Simulation summary

We ran r²SCAN+rVV10 on phenol adsorbed on Si(111), with one H on each top Si atom (non-dissociative adsorption, θ = 0.87 nm⁻²) and found that its d$_{min}$(H_ads···H_surf), nonbonded is 2.15 Å.